{"compound": "Al diffusion along the Σ19 (116)[1-10] symmetric tilt grain boundary in bcc Mo", "method": "RPBE", "remark": "the same calculation in r2SCAN missed its lab check; may depend on the cell's width; a lower path may exist", "Arrhenius activation energy for diffusion along [33-1], including any point-defect formation term [eV]": 3.18, "activation energy in the easiest direction minus the bulk value [eV]": -2.59, "E_a,gb(min) − E_a,bulk + ΔE_seg [eV]": -3.17}
{"compound": "RhSi", "space_group": "Pnma, no. 62", "system": "random distribution of silicon vacancies, concentration 24% on the silicon sublattice, 12.0 per 100 sites overall, frozen ions, orientationally averaged", "method": "PBEsol + Kubo-Greenwood", "remark": "the lattice partly rebuilt itself on relaxing; a cell changed shape, which a film might not allow; not fully relaxed", "electrical resistivity in the T → 0 limit [uOhm cm]": 172, "ratio of residual resistivity ρ_0 to defect content [μΩ cm per % of sites]": 14}